monoclinic Tl8Ru8O27 (No. 5), neutral vacant O site by r2SCAN+U => change in net spin moment caused by a single vacancy 0.00 μB